{"compound": "niobium tetrafluoride", "space_group": "I4/mmm", "method": "r2SCAN+rVV10", "exfoliation energy [meV/Å²]": 27.9, "exfoliation energy without the dispersion term [meV/Å²]": 14.25}
{"compound": "tellurium disulfide", "space_group": "R3̄m", "method": "r2SCAN+D3", "exfoliation energy [meV/Å²]": 19.2}